1. cesium sodium cobalt fluoride Cs₂NaCoF₆ (space group Fm-3m, #225), under uniaxial strain of -1.5% in the [111] direction: PBE (remark: doubtful: the average over energy may be far from the value at the Fermi level itself, and can even change the other way) DOS within ~0.2 eV of E_F 0.756 states/eV per atom
2. tantalum trialuminide (space group I4/mmm, #139), in the unit cell of NiAl₃: PBE DOS within ~0.2 eV of E_F 0.148 states/eV per atom, isotropically averaged Drude plasma energy 1.789 eV, ħω_p,ab 1.791 eV, intraband plasma energy for polarisation parallel to the c axis 1.784 eV, orientation-averaged ρλ product 60.02 10⁻¹⁶ Ω m², ab-plane ρ × λ 64.88 10⁻¹⁶ Ω m²